Simulation summary

With PET-OMat-S (machine-learned potential), we obtain for Lu (P63/mmc) (+1% biaxial strain in the (11-20) plane) a lowest Γ-point phonon frequency excluding acoustic modes (imaginary reported as negative) of 64.78 cm⁻¹. With PBEsol, we obtain for orthorhombic K2Se (Pnma, no. 62) a lowest Γ-point phonon frequency excluding acoustic modes (imaginary reported as negative) of 33.89 cm⁻¹, an average high-frequency dielectric constant of 3.795 and a directionally averaged long-wavelength refractive index of 1.948. Calculations on tetragonal MgTi2Mo (P4/mmm, no. 123) with HSE06 yield a lowest Γ-point phonon frequency excluding acoustic modes (imaginary reported as negative) of 116.8 cm⁻¹. Calculations on gray As (R-3m, no. 166) (-3% [11-20] uniaxial strain) with rVV10 yield a lowest Γ-point phonon frequency excluding acoustic modes (imaginary reported as negative) of 182.7 cm⁻¹. Calculations on Hf2TiS4Se2 (Cm) with r2SCAN+D3(BJ) yield a lowest Γ-point phonon frequency excluding acoustic modes (imaginary reported as negative) of 58.36 cm⁻¹. Calculations on rhombohedral ordered Mg0.25Hg0.75Se0.25Te0.75 (R3m, no. 160) (+1.6% (0001) biaxial strain) with r²SCAN yield a lowest Γ-point phonon frequency excluding acoustic modes (imaginary reported as negative) of 15.98 cm⁻¹. With HSE06, we obtain for orthorhombic Y4NS3 (Cmmm, no. 65) a lowest Γ-point phonon frequency excluding acoustic modes (imaginary reported as negative) of 112.5 cm⁻¹. Calculations on trigonal InGa5As3Sb3 (P3m1, no. 156) (+2.4% (0001) biaxial strain) with PET-MAD-S 1.6 (machine-learned potential) yield a lowest Γ-point phonon frequency excluding acoustic modes (imaginary reported as negative) of 31.57 cm⁻¹. With HSE06, we obtain for Ni4InSb (C2/m) (on the lattice of Ni4AgSb) a lowest Γ-point phonon frequency excluding acoustic modes (imaginary reported as negative) of 45.44 cm⁻¹. Calculations on tetragonal CoNiCu4 (P4/mmm, no. 123) with PBEsol yield a lowest Γ-point phonon frequency excluding acoustic modes (imaginary reported as negative) of 94.08 cm⁻¹. Calculations on cubic CdSe (Fm-3m, no. 225) (+1% (001) biaxial strain) with optB86b-vdW yield a lowest Γ-point phonon frequency excluding acoustic modes (imaginary reported as negative) of 81.48 cm⁻¹. Calculations on rhombohedral BaCu3Si (R3m, no. 160) with PBEsol yield a lowest Γ-point phonon frequency excluding acoustic modes (imaginary reported as negative) of 26.46 cm⁻¹. Calculations on Hf2MnRh (P4/mmm) (-1.6% uniaxial strain along [110]) with PBEsol yield a lowest Γ-point phonon frequency excluding acoustic modes (imaginary reported as negative) of 81.32 cm⁻¹. With EAM (force field), we obtain for gamma′-Ni3Al (Pm-3m, no. 221) (+2.4% (110) biaxial strain) a lowest Γ-point phonon frequency excluding acoustic modes (imaginary reported as negative) of 201.7 cm⁻¹. With HSE06, we obtain for tetragonal HfPt2Si2 (I4/mmm, no. 139) a lowest Γ-point phonon frequency excluding acoustic modes (imaginary reported as negative) of -62.16 cm⁻¹. With SevenNet-0 (machine-learned potential), we obtain for trigonal TiV2SiC4 (P3m1, no. 156) (in the unit cell of TiMo2SiC4) (remark: doubtful: it relaxed to a cell whose proportions differ from the given one's by over 8%) a lowest Γ-point phonon frequency excluding acoustic modes (imaginary reported as negative) of 76.04 cm⁻¹. Calculations on CsLiH4N2 (Pm) with PET-OMAD-S (machine-learned potential) yield a lowest Γ-point phonon frequency excluding acoustic modes (imaginary reported as negative) of -495.8 cm⁻¹. Calculations on monoclinic C3BrN (P21/m, no. 11) (1 GPa) with PBEsol+D3 yield a lowest Γ-point phonon frequency excluding acoustic modes (imaginary reported as negative) of 51.76 cm⁻¹. Calculations on orthorhombic NbCr3 (Immm, no. 71) with HSE06 yield a lowest Γ-point phonon frequency excluding acoustic modes (imaginary reported as negative) of 193.8 cm⁻¹. With MACE-MPA-0 (machine-learned potential), we obtain for cubic IrSb2 (Fm-3m, no. 225) a lowest Γ-point phonon frequency excluding acoustic modes (imaginary reported as negative) of 131.9 cm⁻¹. Calculations on tetragonal La2RuSe (P4/mmm, no. 123) with MACE-MPA-0 (machine-learned potential) yield a lowest Γ-point phonon frequency excluding acoustic modes (imaginary reported as negative) of -70.38 cm⁻¹. Calculations on orthorhombic Cr4N (Cmmm, no. 65) (2.5 GPa) with HSE06 yield a lowest Γ-point phonon frequency excluding acoustic modes (imaginary reported as negative) of -189.7 cm⁻¹. Calculations on Ca2AuAl7 (P4mm) with PBEsol yield a lowest Γ-point phonon frequency excluding acoustic modes (imaginary reported as negative) of 74.70 cm⁻¹, a phonon resistivity ρph perpendicular to c at T = 300 K of 10.21 uOhm cm, a ρc (phonon-limited, 300 K) of 106.5 uOhm cm, an electron-phonon mass enhancement parameter λ of 0.227 and an electron mean free path (EMFP) at 300 K of 16.56 nm. With HSE06, we obtain for cubic Ba2AlBiO6 (Fm-3m, no. 225) a lowest Γ-point phonon frequency excluding acoustic modes (imaginary reported as negative) of 126.0 cm⁻¹.